Calculations on hexagonal Co1 Hf1 P1 (space group P-62m) with WC yield a computed band gap of 0.00 eV.